DFT results

PET-OMAD-S (machine-learned potential) predicts that Y2AgGe (Amm2) has a volume of 23.3 Å³ per atom.
DFT-r2SCAN gives CaSe2 (C2/c) a volume of 25.9 Å³ per atom.